| Crystal | Symmetry | System | Functional | Remark | Result |
|---|---|---|---|---|---|
| luzonite-type Ga0.75Al0.25As | - | Mn atom occupying an Al lattice site, alloy with ordered site occupancies | HSE06 | - | distance between Mn and its nearest neighbor As in the 0 charge state 2.49 Å; distance of the Mn atom from the lattice site, charge 0 0.01 Å; distance between Mn and its nearest neighbor As in the -1 charge state 2.51 Å; distance of the Mn atom from the lattice site, charge -1 0.00 Å |
| bare Ge(100), with buckled dimers (p(2×2)) | - | band of the rock of CH2 bonded to C and N (mixed with the rock of CH3 bonded to C; the lower in wavenumber of 2 such; 4 modes per cell) at the reacting site after the step Hf(NEtMe)4 → Hf(NEtMe)3* + NEtMe*, 1.3 nm² cell | r2SCAN+rVV10 | the product may have lower forms | intensity-weighted average harmonic wavenumber 788 cm⁻¹; ν̃_harm with H replaced by ²H 586 cm⁻¹ |
| Si2H6* → 2 SiH3* reaction on the mixed cobalt/silicon-terminated CoSi(100) carrying 3.4 CO nm⁻² | - | A = 1.17 nm² | r2SCAN+rVV10//rev-vdW-DF2 | the same calculation in rev-vdW-DF2 missed its lab check on clean surfaces' barriers; the slab's lower magnetic state isn't used; the clean surface's value is doubtful | ΔEa,app (covered − clean), with gas-phase reference states -0.03 eV |
| O_As near the Al2O3/As-terminated In0.5Ga0.5As(001) interface | - | site 7.3 Å inside In0.5Ga0.5As from interface 1, where the upper (001) face of In0.5Ga0.5As, terminated by As, meets Al2O3, with 2 Ga and 2 In nearest neighbours | HSE06 | one site in one model; this method missed its lab check | 69Ga isotropic hyperfine interaction at the main spin-bearing atom, charge state 0 1452.8 MHz |
| tetragonal (P42/nmc) HfO2 with La on 6.25% of the cation sites and Nb on 6.25% of the cation sites | - | clamped to the polar phase's (001) plane at 0% biaxial strain, in its own lowest orientation, one quasi-random Hf28La2Nb2O64 cell | PBEsol | the same calculation in r2SCAN+rVV10 missed its lab check; the tetragonal cell is distorted, and is tetragonal only on average | energy above the polar Pca2_1 film 38.7 meV per formula unit |
| a shorted capacitor of polar (Pca21) Hf0.5Zr0.5O2 (001) between O-ended IrO2(100) electrodes | - | 8 cation planes thick, ordered alloy, rutile IrO2 strained to fit the film, abrupt single-domain model, polarization counted from cubic fluorite, with 1/2 O removed and 1/2 F added for each outermost cation at its top interface, polarized toward the top interface, at the interface that the polarization points away from | r2SCAN+rVV10 | not checked against measurements; an electrode reconstructed; the film became distorted at an interface; the film reconstructed here | areal density of Hf(film)–O(electrode) contacts 6.3 per nm²; minimum Hf(film)–O(electrode) interatomic distance d_min 2.14 Å; average Hf–O contact length (Hf in the film, O in the electrode) 2.40 Å; areal density of Zr(film)–Ir(electrode) contacts 7.6 per nm²; minimum Zr(film)–Ir(electrode) interatomic distance d_min 2.88 Å; average Zr–Ir contact length (Zr in the film, Ir in the electrode) 3.38 Å |
| fourth transition state in the aqueous cleavage of the Si-O bond of Si(CH3)2(OH)-OH (a cluster model of a low-k organosilicate) by water | - | 3 further explicit waters, in pure water, associative path; at this point: Si-O breaks and 3 H transfers | ωB97M-V/SMD//B3LYP-D4 | - | Si–O(leaving group) Wiberg bond index 0.48; q_IAO(central Si) 1.66 e; IAO partial charge of the leaving oxygen atom -0.88 e |
| a-GaZnO (Ga:Zn = 2:1) | - | Zn atom (bonded to 4 O; 3.85 Å from the defect) at an O vacancy (charge +2; the missing O was bonded to 2 Ga and 1 Zn; nearest metals Zn at 1.9 Å, Ga at 2.5 Å, Ga at 2.8 Å, Ga at 2.8 Å and Ga at 3.2 Å) | HSE06 on r2SCAN geometries | such values missed their lab check; a learned potential made the glass | electric quadrupole interaction constant C_Q(⁶⁷Zn) -23.8 MHz |
| zircon-type HfSiO4 | - | complex of a N atom occupying an O lattice site and an Y atom occupying a Hf lattice site, ground-state structure at each charge state q | HSE06 | the pair may not be bound; not checked against measurements | lowest principal value of the defect elastic dipole, q = -2, Fermi energy at the valence-band maximum (expansion positive) 17.3 eV; intermediate principal component of the defect elastic dipole in charge state -2, Fermi energy at the valence-band maximum, positive for a defect that expands the host 17.6 eV; largest principal value of the elastic dipole tensor in charge state -2 with the Fermi level at the VBM (positive for lattice expansion) 23.1 eV |
| bare (11-20) face of AlN | - | reaction AlCl3(g) → AlCl2* + Cl* (dissociative adsorption; AlCl2 goes to the N atom and Cl to the Al atom) at two bonded surface atoms (bare Al and bare N), simulation cell of area 1.07 nm² | transition-state theory on r2SCAN+rVV10 | this method missed its lab check on barriers | decadic logarithm of the rate of passage over the barrier (s⁻¹ per empty site) starting from gas at 1 Torr and 1350 °C 3.3; decadic logarithm of the rate of passage over the barrier (s⁻¹ per empty site) starting from gas at 1 Torr and 1600 °C 3.0; log10 of the rate constant (s⁻¹) for reaction from the adsorbed state at 1100 °C 2.0; log10 of the rate constant (s⁻¹) for reaction from the adsorbed state at 1350 °C 3.7; log10 of the rate constant (s⁻¹) for reaction from the adsorbed state at 1600 °C 4.9 |
| amorphous In-Zn oxide (In:Zn = 1:2) | - | O atom (bonded to 1 In and 3 Zn at 1.94 to 2.12 Å), defect-free, quenched sample 3 | LAK on r2SCAN geometries | such values missed their lab check; a learned potential made the glass | nuclear quadrupole coupling constant C_Q of ¹⁷O -1.45 MHz |
| amorphous In-Ga-Zn oxide (In:Ga:Zn = 5:1:3) | - | O atom (bonded to 3 In and 1 Zn at 2.01 to 2.24 Å), defect-free, quenched sample 6 | r2SCAN with semicore states | such values missed their lab check; a learned potential made the glass | nuclear quadrupole coupling constant C_Q of ¹⁷O -2.32 MHz |
| Ti at the coincidence interface of Cu(111) with two sheets of graphene | - | area per solute 0.66 nm², commensurate at 12:13 surface cells, twist angle of 16.1°, in-plane strains of -1.5% and -1.5% in the graphene | r2SCAN+rVV10 | not checked against measurements; an idealized interface, with no sites tried inside the graphene | ΔE_seg for the most stable segregation site, bulk Cu substitutional reference (negative = attractive) -0.13 eV |
| water-induced Si–Si bond scission in the Si(OH)3-SiH2SiH3 cluster model of silicon in aqueous solution | - | pure water, 3 explicit water molecules added, via the associative pathway | LC-ωPBE-D3(BJ)/SMD//B3LYP-D4 | this method missed its lab check; in ωB97M-V/SMD it lies below a neighboring minimum, so is no barrier from that side | G(TS1) − G(separated reactants) for Si–O formation at 25 °C 53.2 kJ mol⁻¹ |
| gas-phase protonolysis TS for ZrCl4 + (CH3)2NNH2 → Zr(CH3N(CH3)NH)Cl3 + HCl | - | singlet pathway | ωB97X-D3(BJ) | - | imaginary-mode wavenumber (magnitude) 116 cm⁻¹; Hirshfeld partial charge summed over the first reactant's atoms -0.18 e |
| bare Ru(0001) surface | - | band of the symmetric N-H stretch of NH2 bonded to two Ru (one mode per cell) at the reacting site before the step NH2* → NH* + H* (earlier: NH2 is adsorbed alone), simulation cell of 1.0 nm² | PBEsol | not checked against measurements | surface-normal component of the infrared intensity per cell 1.9 km/mol |
| a bilayer of ZrSSe (S-Zr-Se from the bottom) on GaSe with its upper layer shifted 1/6 of the cell's long diagonal from AbbA AbC stacking | - | sites lettered from the bottom, anions in capitals, strained to a common lattice, AbbA BcA is at 1/3 | r2SCAN+rVV10 | not checked against measurements | stacking energy relative to AbbA BcA 43.98 meV per unit cell; interlayer distance between facing atomic planes 3.478 Å; out-of-plane potential difference (top minus bottom, in vacuum) -173.6 mV |
| cubic BN | #216 | C atom occupying a N lattice site, spin magnetic moments of 0 and 1 μB in charge states +1 and 0, respectively | HISS | - | ΔQ (+1/0) 1.05 amu^½ Å; largest atomic displacement between the +1 and 0 charge states 0.22 Å |
| alpha-quartz SiO2 | #154 | complex of a F atom occupying an O lattice site and a Hf atom occupying a Si lattice site, ground-state structure at each charge state q | r2SCAN | not checked against measurements | lowest principal value of the defect elastic dipole, q = +1, Fermi energy at the valence-band maximum (expansion positive) -2.3 eV; intermediate principal component of the defect elastic dipole in charge state +1, Fermi energy at the valence-band maximum, positive for a defect that expands the host 2.1 eV; largest principal value of the elastic dipole tensor in charge state +1 with the Fermi level at the VBM (positive for lattice expansion) 6.6 eV |
| α-Al2O3 | - | C atom occupying an Al lattice site, charge state -1, free-carrier scattering neglected, defect concentration 1 × 10²⁰ cm⁻³, directionally averaged | r2SCAN + T-matrix and Boltzmann transport | this method missed its lab check on dopants that give free carriers; the defect's scattering is probably a little low | lattice thermal conductivity κL at 200 K 50.6 W/(m·K); lattice thermal conductivity κL at 400 K 22.2 W/(m·K); lattice thermal conductivity κL at 600 K 15.1 W/(m·K) |
| Mg in place of Hf at the 180° domain wall on (100) in polar orthorhombic (Pca21) HfO2 | - | with the tetragonal pattern kept and the polar layers in register, charge -2, defect at (0, 0, 0) of the non-polar parent's cell, one defect per 51 Å² of wall, wall moving with oxygen staying in its cation tetrahedron | r2SCAN+rVV10 | not checked against measurements; the fixed cell favours places midway through a step; depends on the cell's width; uncorrected for its images' field, which can attract the wall | Eb (wall step through the defect, easier direction) 0.304 eV; barrier to the wall stepping through the defect in the less favourable direction 0.309 eV; highest overall energy barrier for domain-wall motion past the defect in the easier direction 0.345 eV; overall energy barrier for the domain wall to pass the defect, harder direction 0.350 eV |
| bare Cu(111) | - | surface Cu atom (bonded to 9 Cu, and to Zn of the adsorbate; level with the adsorbate-free surface's top heavy atom; one of 3 alike) beside the adsorbed product of the step ZnEt* → Zn* + Et* (earlier: ZnEt2 dissociates at its bond to Et), coverage 1.14 per nm² | r2SCAN on r2SCAN+rVV10 geometries | the product may have lower forms | ground-state q_Bader(Cu) -0.07 e; Bader charge on Cu in the core-hole state, including the charge of the hole 0.42 e |
| amorphous Ga2O3 | - | O atom (bonded to 3 Ga; 2.66 Å from the defect) at an O vacancy with one H 2.4 Å away (charge -1; as H on metal; the missing O was bonded to 4 Ga; the metals nearest to the vacant site are Ga at 1.2 Å, Ga at 1.5 Å, Ga at 3.2 Å, Ga at 3.4 Å and Ga at 3.4 Å) | r2SCAN | not checked against measurements; a learned potential made the glass; metals trap two of the electrons; without the cell's charged background, about 0.2 eV higher per unit of positive charge; with the core hole its sign may differ | ΔEB(O 1s, initial state) with respect to the pristine-film O average 0.00 eV; O 1s BE shift (initial state only, same atom, defective minus pristine) 0.16 eV |
| gaseous Fe(acac)3⁺ | - | triplet, cation of: tris(acetylacetonato)iron | ωB97X-D3(BJ) | a ground state's spin is unsure | Hirshfeld partial charge on iron 0.46 e; least positive Hirshfeld charge on one acetylacetonato ligand 0.17 e; most positive Hirshfeld charge on one acetylacetonato ligand 0.19 e; net Hirshfeld spin population at the Fe site 1.78; lowest Hirshfeld spin population on one acetylacetonato ligand 0.05; highest Hirshfeld spin population on one acetylacetonato ligand 0.10 |
| interstitial H in amorphous In-Sn oxide (In:Sn = 9:1) | - | 153-atom sample no. 2, Fermi level at the conduction band minimum, against ½H2 | HSE06 | a learned potential made the glass; the activation energy is too high, to judge by measurements on In-Ga-Zn oxides | formation energy of the most stable site plus percolation barrier for migration, charge +1 -0.56 eV |
| tetragonal NbAs | #109 | unsupported (112) film with a thickness of 1.13 nm, made, non-symmetric slab, 10 layers of atoms, niobium-terminated upper face decorated with ordered chlorine adatoms at an areal density of 3.2 nm⁻² | r2SCAN | not checked against measurements; magnetic here, unlike the bulk, perhaps spuriously | energy of adsorption per chlorine atom from 1/2 Cl2, negative when bound, neglecting zero-point vibrations -3.28 eV |
| cubic AlAs | #216 | fully relaxed (001)[110] shear deformation | RPBE | the same calculation in r2SCAN missed its lab check | ideal shear strength (first maximum of the true stress) 10.9 GPa |
| Si3N4(10-10) (β), bare then modified, 2 N ⟶ 3 O at 3.0 nm⁻² | - | recoil ejection of Si from the surface, surface-normal outward recoil, Si with 1 Si-N / 3 Si-O bonds to the surface, 1.04 Å below the topmost atom, lateral cell 1.32 nm², 0 K | RPBE on r2SCAN geometries | not checked against measurements | frozen-geometry removal energy E_rem of neutral Si 16.70 eV |
| In2O3 in the amorphous phase | - | O atom (bonded to 3 In; 3.84 Å from the defect) at an O vacancy (charge 0; the missing O was bonded to 4 In; nearest metals In at 1.7 Å, In at 2.0 Å, In at 2.3 Å, In at 2.7 Å and In at 3.4 Å) | LAK on r2SCAN geometries | such values missed their lab check; a learned potential made the glass | nuclear quadrupole coupling constant C_Q of ¹⁷O 5.01 MHz |
| pristine (110) face of NiAl | - | ordered monolayer of the thiol C8H18S (R-SH → RS* + ½ H2, R = octyl), 2-molecule cell, 3.46 molecules/nm² | r2SCAN+rVV10 on rev-vdW-DF2 geometries | not checked against measurements | reaction energy per molecule relative to the uncoated surface and gas-phase molecules (negative = favorable) -1.87 eV; work function of the bare surface 4.88 eV |
| wurtzite BeO | #186 | He interstitial, in the lowest-energy configuration along its migration path | HSE06 | not checked against measurements | lowest eigenvalue of the elastic dipole tensor in charge state 0 (positive for lattice expansion) 5.7 eV; middle principal value of the elastic dipole tensor Pij at q = 0 (positive = expands the crystal) 6.3 eV; largest principal value of the elastic dipole tensor in charge state 0 (positive for lattice expansion) 6.3 eV |
| ferroelectric Pca2_1 HfO2(001) film sandwiched between W(110) electrodes under short-circuit conditions | - | 8 cation planes thick, bcc W strained to fit the film, abrupt single-domain model, polarization counted from cubic fluorite, with 1/2 O removed for each outermost cation at its top interface, polarized away from the top interface | HSE06 band edges on the r2SCAN+rVV10 line-up | this method missed its lab check | EC − EF at the interface that the polarisation points away from 2.28 eV; electron SBH at the interface on the head side of the polarization vector 2.83 eV; EF − EV at the interface that the polarisation points away from 3.88 eV; hole Schottky barrier height with polarization pointing toward the interface 3.34 eV |